We ran RPBE//rev-vdW-DF2 on the reaction Ru(CH3C(CH2)CC(CH2)CH3)* → Ru* + CH3C(CH2)CC(CH2)CH3* on Ru(10-11) (remark: this method puts whole depositions too far uphill) and found that its reaction energy (each species adsorbed separately) is -0.52 eV. We ran rev-vdW-DF2 on the reaction CNH2* → NH2* + C* on Mo(111) (remark: not checked against measurements) and found that its reaction energy (each species adsorbed separately) is -0.58 eV.